DFT results

- CaAg2AlF8 (space group P2/m): HSE06 hybrid DFT theoretical smallest direct gap 1.01 eV